First-principles data

Within DD-RSH-CAM, interstitial Si in MgAl2O4 spinel in Fd-3m (remark: a lower state may be missing; this method missed its lab check on levels) is found to have a ZPL position for hole capture by a center of charge -1 of 7.31 eV, a relaxation energy for hole capture in charge state -1 of 1.27 eV, a ⟨ħω⟩ (h⁺ capture, initial q = -1) of 80 meV, a Huang–Rhys factor (lower bound) for hole capture in the -1 charge state of 15.9, a classical barrier for nonradiative hole capture in charge state -1 of 7.16 eV and an emission peak energy for radiative hole capture in charge state -1 of 6.04 eV.